Q: What does r²SCAN give for Rb2Zn3(P2O7)2 [P21]?
A: The mean Bader effective charge QB of Rb is 0.91 e, the mean Bader effective charge QB of Zn is 1.42 e, the mean Bader effective charge QB of P is 3.88 e and the mean Bader effective charge QB of O is -1.54 e.